Computed values

When the gas-phase reaction e + Se(NH2)2 → NH2⁺ + Se(NH2) + 2e is calculated with ωB97M-V//ωB97X-D3(BJ) (remark: not checked against measurements), the thermochemical threshold energy at 0 K is 13.40 eV. We ran ωB97M-V//ωB97X-D3(BJ) on the gas-phase dissociative ionization e⁻ + SiEtF → SiF⁺ + C2H5 + 2 e⁻ (remark: not checked against measurements) and found that its thermochemical threshold energy at 0 K is 10.24 eV. We ran r2SCAN-D4//ωB97X-D3(BJ) on H-atom loss on electron ionization of gaseous BH(NH3) (products: B(NH3)⁺ + H + 2 e⁻) (remark: not checked against measurements; a ground state's spin is unsure) and found that its thermochemical threshold energy at 0 K is 9.88 eV. When the gas-phase dissociative ionization e⁻ + ZrCp2Cl → ZrCp2 + Cl⁺ + 2 e⁻ is calculated with r2SCAN-D4//ωB97X-D3(BJ) (remark: not checked against measurements), the thermochemical threshold energy at 0 K is 18.24 eV. We ran r2SCAN-D4//ωB97X-D3(BJ) on the gas-phase dissociative ionization e⁻ + InHMeCl → InHMe + Cl⁺ + 2 e⁻ (remark: not checked against measurements) and found that its thermochemical threshold energy at 0 K is 17.26 eV. When the gas-phase dissociative electron attachment e⁻ + SiMe3Cl → SiMe3 + Cl⁻ is calculated with B2GP-PLYP-D3(BJ)//ωB97X-D3(BJ) (remark: not checked against measurements), the thermochemical threshold energy at 0 K is 1.49 eV. We ran B2GP-PLYP-D3(BJ)//ωB97X-D3(BJ) on the gas-phase dissociative electron attachment e⁻ + BH2(SiMe3) → BH2 + SiMe3⁻ (remark: not checked against measurements) and found that its thermochemical threshold energy at 0 K is 2.85 eV. We ran ωB97M-V//ωB97X-D3(BJ) on the gas-phase electron-impact dissociative ionization e + IrF(NH2) → IrF⁺ + NH2 + 2e (remark: not checked against measurements; a ground state's spin is unsure) and found that its thermochemical threshold energy at 0 K is 12.96 eV. We ran B2GP-PLYP-D3(BJ)//ωB97X-D3(BJ) on the gas-phase reaction e + NiCl2(NH3) → NH3⁺ + NiCl2 + 2e (remark: not checked against measurements) and found that its thermochemical threshold energy at 0 K is 11.29 eV. When the gas-phase dissociative ionization e⁻ + ZnEt2(SMe2) → ZnEt2 + Me2S⁺ + 2 e⁻ is calculated with ωB97M-V//ωB97X-D3(BJ) (remark: not checked against measurements), the thermochemical threshold energy at 0 K is 8.86 eV. When the reaction GeOBr(g) + e⁻ → GeBr(g) + O⁻(g) is calculated with PBE0-D3(BJ)//ωB97X-D3(BJ) (remark: not checked against measurements), the thermochemical threshold energy at 0 K is 2.64 eV. We ran B2GP-PLYP-D3(BJ)//ωB97X-D3(BJ) on the reaction WOCl4(g) + e⁻ → WCl4(g) + O⁻(g) (remark: not checked against measurements) and found that its thermochemical threshold energy at 0 K is 5.02 eV. When H-atom loss on electron ionization of gaseous WHCl2 (products: WCl2⁺ + H + 2 e⁻) is calculated with PBE0-D3(BJ)//ωB97X-D3(BJ) (remark: not checked against measurements), the thermochemical threshold energy at 0 K is 10.90 eV. We ran ωB97M-V//ωB97X-D3(BJ) on the gas-phase dissociative electron attachment e⁻ + WCl5(SMe2) → WCl4(SMe2) + Cl⁻ (remark: not checked against measurements) and found that its thermochemical threshold energy at 0 K is -1.10 eV. When the gas-phase dissociative electron attachment e⁻ + TeH(OMe) → Te(OMe)⁻ + H is calculated with r2SCAN-D4//ωB97X-D3(BJ) (remark: not checked against measurements), the thermochemical threshold energy at 0 K is 0.74 eV. When the gas-phase dissociative ionization e⁻ + Ti(SiMe3)Cl3 → TiCl3⁺ + SiMe3 + 2 e⁻ is calculated with ωB97M-V//ωB97X-D3(BJ) (remark: not checked against measurements), the thermochemical threshold energy at 0 K is 11.07 eV.